At the r2SCAN+rVV10 level, a single Cr atom adsorbed at an A-type, square-microfaceted step of Al(111) shows a nearest-neighbour distance to Al at the foot of the step of 2.65 Å and a magnitude of the Hirshfeld-partitioned spin moment at the step foot of 4.18 Bohr magnetons.